Calculated properties

DFT-PBE predicts that an Al3Sb2P(110) slab in No. 36 (12.5 Å thick) has an electron affinity of 3.89 eV.